Calculated properties

AMSET without the carriers' screening of phonons (r2SCAN's bands fitted to HSE06's, with spin-orbit coupling) run on Sn3TeSe2 in Pnma, No. 62, temperature: 600, bands: hse06, carriers: electrons, doping: 19 finished: μe (AMSET, 600 K) = 66 cm2/V·s, AMSET electron mobility along the second-best axis at 600 K = 44 cm2/V·s, relative contribution of polar optical phonons to electron scattering in the pure crystal at 600 K = 89 %, intrinsic electron–polar-phonon scattering rate at 600 K = 80.2 per ps, AMSET-calculated mobility at 600 K for an electron concentration of 10¹⁹ cm⁻³ = 62 cm2/V·s, electrical conductivity σ calculated with AMSET for 10¹⁹ cm⁻³ electron doping at 600 K = 100 S/cm
AMSET without the carriers' screening of phonons (r2SCAN's bands fitted to HSE06's, with spin-orbit coupling) run on Ge3SiTe6 in P1, No. 1 finished: μe (AMSET, 600 K) = 6 cm2/V·s, maximum n-type power factor at 600 K (AMSET) = 5.9 μW/(cm K²), n-type Seebeck coefficient S (10¹⁹ cm⁻³, 600 K, AMSET) = -465 uV/K, peak dimensionless figure of merit for electron carriers at 600 K with an assumed phonon thermal conductivity κph = 0.31, AMSET electron mobility along the second-best axis at 600 K = 5 cm2/V·s, intrinsic electron–polar-phonon scattering rate at 600 K = 118.3 per ps
AMSET without the carriers' screening of phonons (r2SCAN's bands fitted to HSE06's, with spin-orbit coupling) run on Na2AuP in C2/c, No. 15 finished: μe (AMSET, 600 K) = 23 cm2/V·s, maximum n-type power factor at 600 K (AMSET) = 4.8 μW/(cm K²), n-type Seebeck coefficient S (10¹⁹ cm⁻³, 600 K, AMSET) = -287 uV/K, peak dimensionless figure of merit for electron carriers at 600 K with an assumed phonon thermal conductivity κph = 0.22, AMSET electron mobility along the second-best axis at 600 K = 29 cm2/V·s, intrinsic electron–polar-phonon scattering rate at 600 K = 179.2 per ps
AMSET without the carriers' screening of phonons (r2SCAN's bands fitted to HSE06's, with spin-orbit coupling) run on KTlIn2Se4 in I422, No. 97, temperature: 600, bands: hse06, carriers: electrons, doping: 19 finished: μe (AMSET, 600 K) = 11 cm2/V·s, AMSET electron mobility along the second-best axis at 600 K = 8 cm2/V·s, relative contribution of polar optical phonons to electron scattering in the pure crystal at 600 K = 97 %, intrinsic electron–polar-phonon scattering rate at 600 K = 347.1 per ps, AMSET-calculated mobility at 600 K for an electron concentration of 10¹⁹ cm⁻³ = 10 cm2/V·s, electrical conductivity σ calculated with AMSET for 10¹⁹ cm⁻³ electron doping at 600 K = 16 S/cm
AMSET without the carriers' screening of phonons (r2SCAN's bands fitted to HSE06's, with spin-orbit coupling) run on Tl3InTe4 in I-42m, temperature: 600, bands: hse06, carriers: electrons, doping: 19 finished: μe (AMSET, 600 K) = 89 cm2/V·s, AMSET electron mobility along the second-best axis at 600 K = 70 cm2/V·s, relative contribution of polar optical phonons to electron scattering in the pure crystal at 600 K = 97 %, intrinsic electron–polar-phonon scattering rate at 600 K = 100.1 per ps, AMSET-calculated mobility at 600 K for an electron concentration of 10¹⁹ cm⁻³ = 82 cm2/V·s, electrical conductivity σ calculated with AMSET for 10¹⁹ cm⁻³ electron doping at 600 K = 134 S/cm